{"formula": "cubic Be2Ge", "sg": "#225", "xc": "r²SCAN", "min. optical phonon freq. at Γ (imag. as negative) [cm^-1]": 372.7}
{"formula": "orthorhombic SnIn3", "sg": "#65", "case": "+0.75% isotropic strain within the (010) plane", "xc": "PBE", "min. optical phonon freq. at Γ (imag. as negative) [cm^-1]": 12.63}
{"formula": "HfZrTi2O8", "sg": "I-4", "xc": "PBE", "min. optical phonon freq. at Γ (imag. as negative) [cm^-1]": 128.8, "ε∞ (isotropic average)": 5.891}
{"formula": "tetragonal AlRuTi2", "sg": "#123", "xc": "MACE-MPA-0 (machine-learned potential)", "min. optical phonon freq. at Γ (imag. as negative) [cm^-1]": 94.60}
{"formula": "PbFI", "case": "nanosheet, biaxial in-plane strain ε = -1.5%", "xc": "vdW-DF-cx", "min. optical phonon freq. at Γ (imag. as negative) [cm^-1]": 41.62}
{"formula": "cubic InAl3N4", "sg": "#221", "xc": "LDA", "min. optical phonon freq. at Γ (imag. as negative) [cm^-1]": 189.9, "ε∞ (isotropic average)": 5.938}
{"formula": "orthorhombic Ni3IrSi8", "sg": "#65", "xc": "GFN1-xTB (tight binding)", "min. optical phonon freq. at Γ (imag. as negative) [cm^-1]": -101.1}
{"formula": "trigonal lanthanum(III) oxide", "sg": "#164", "case": "+2.4% isotropic strain within the (10-10) plane", "xc": "PET-MAD-S 1.6 (machine-learned potential)", "min. optical phonon freq. at Γ (imag. as negative) [cm^-1]": 89.71}
{"formula": "chalcopyrite zinc germanium diarsenide", "case": "+0.5% strain applied along the [001] axis", "xc": "PBE", "min. optical phonon freq. at Γ (imag. as negative) [cm^-1]": 66.33}
{"formula": "tetragonal NdLaK2O4", "sg": "#119", "xc": "MACE-MPA-0 (machine-learned potential)", "min. optical phonon freq. at Γ (imag. as negative) [cm^-1]": -115.0}
{"formula": "antifluorite rubidium sulphide", "sg": "#225", "case": "at 6 GPa", "xc": "PBE", "min. optical phonon freq. at Γ (imag. as negative) [cm^-1]": 107.7, "ε∞ (isotropic average)": 3.362}
{"formula": "BaSc2TiO6", "sg": "Imm2", "xc": "rigid-ion Morse (force field)", "min. optical phonon freq. at Γ (imag. as negative) [cm^-1]": 121.7}
{"formula": "L12 Pt3Sc", "sg": "#221", "xc": "PET-OMat-S (machine-learned potential)", "min. optical phonon freq. at Γ (imag. as negative) [cm^-1]": 116.5}
{"formula": "monoclinic InB3O6", "sg": "#5", "case": "at the lattice parameters of BiB3O6", "xc": "PBE", "min. optical phonon freq. at Γ (imag. as negative) [cm^-1]": 136.2}
{"formula": "hexagonal InCaAs", "sg": "#194", "xc": "PBEsol", "min. optical phonon freq. at Γ (imag. as negative) [cm^-1]": 37.59}
{"formula": "hexagonal tungsten disulphide", "sg": "#194", "case": "-1% isotropic strain within the (0001) plane", "xc": "PBE+D3(BJ)", "min. optical phonon freq. at Γ (imag. as negative) [cm^-1]": 29.93, "ε∞ (isotropic average)": 11.56, "observed": "unstrained WS2 (3R, R3m): electronic permittivity = 6.8 (along c, from reflectance at 0.83 um, at liquid-nitrogen temperature)"}
{"formula": "HfZrN2", "sg": "P4/mmm", "case": "-1% uniaxial strain along [100]", "xc": "rev-vdW-DF2", "min. optical phonon freq. at Γ (imag. as negative) [cm^-1]": 177.3}
{"formula": "trigonal lithium gallium sulfide", "sg": "#164", "xc": "PBEsol", "min. optical phonon freq. at Γ (imag. as negative) [cm^-1]": 149.4, "ε∞ (isotropic average)": 7.466, "isotropically averaged refractive index n(λ → ∞)": 2.732, "birefringence (ne − no)": -0.259}
{"formula": "cubic NiMo3", "sg": "#221", "xc": "EAM (force field)", "min. optical phonon freq. at Γ (imag. as negative) [cm^-1]": 127.1}
{"formula": "tetragonal indium orthovanadate", "sg": "#88", "xc": "PBEsol", "min. optical phonon freq. at Γ (imag. as negative) [cm^-1]": 128.2, "ε∞ (isotropic average)": 5.956, "isotropically averaged refractive index n(λ → ∞)": 2.441}
{"formula": "cubic CoMoSi", "sg": "#216", "xc": "PBE", "min. optical phonon freq. at Γ (imag. as negative) [cm^-1]": 260.9}
{"formula": "TiHfCN", "sg": "P4/mmm", "case": "+1.6% uniaxial strain along [001]", "xc": "PBEsol", "min. optical phonon freq. at Γ (imag. as negative) [cm^-1]": 220.5}
{"formula": "WSeTe", "case": "nanosheet, biaxial in-plane strain ε = +1.2%", "xc": "LDA", "min. optical phonon freq. at Γ (imag. as negative) [cm^-1]": 141.7}
{"formula": "tetragonal titania", "sg": "#92", "case": "at 4.5 GPa", "xc": "PBE", "min. optical phonon freq. at Γ (imag. as negative) [cm^-1]": 48.70, "ε∞ (isotropic average)": 4.183, "isotropically averaged refractive index n(λ → ∞)": 2.045, "birefringence (ne − no)": -0.052, "observed": "TiO2 (anatase, I41/amd) at ambient pressure: refractive index = 2.55 (in air); TiO2 (phase not stated) at ambient pressure: size of the birefringence = 0.287 (single crystal); TiO2 (rutile, P42/mnm) at ambient pressure: electronic permittivity = 7.37 (weighted mean over directions)"}
{"formula": "VRuSi", "sg": "F-43m", "xc": "PBEsol", "min. optical phonon freq. at Γ (imag. as negative) [cm^-1]": 211.2}
{"formula": "monoclinic AsAl2BN4", "sg": "#8", "xc": "PET-MAD-S 1.6+D3(BJ) (machine-learned potential)", "min. optical phonon freq. at Γ (imag. as negative) [cm^-1]": 55.99}
{"formula": "MnCoNi", "sg": "I4mm", "xc": "MACE-MPA-0 (machine-learned potential)", "min. optical phonon freq. at Γ (imag. as negative) [cm^-1]": 125.0}
{"formula": "tetragonal Al2Mo", "sg": "#139", "xc": "PBEsol", "min. optical phonon freq. at Γ (imag. as negative) [cm^-1]": 248.2}
{"formula": "trigonal BeCd2SeTe2", "sg": "#156", "xc": "PET-OMat-S+D3(BJ) (machine-learned potential)", "min. optical phonon freq. at Γ (imag. as negative) [cm^-1]": 17.49}
{"formula": "willemite-II trisilicon tetranitride", "sg": "#220", "case": "at 12 GPa", "xc": "PBEsol", "min. optical phonon freq. at Γ (imag. as negative) [cm^-1]": 268.9}
{"formula": "MoSi2-type Zr2Cu", "xc": "EAM (force field)", "remark": "doubtful: it relaxed to a cell whose proportions differ from the given one's by over 8%", "min. optical phonon freq. at Γ (imag. as negative) [cm^-1]": 152.4}
{"formula": "Na3InF6", "sg": "Fm-3m", "case": "at 5 GPa", "xc": "PBEsol", "min. optical phonon freq. at Γ (imag. as negative) [cm^-1]": -155.9}